Calculated properties

We ran r²SCAN+rVV10 on C₈H₇BrO₃ [C2/c] and found that its distance to the next valence band is 0.00 eV.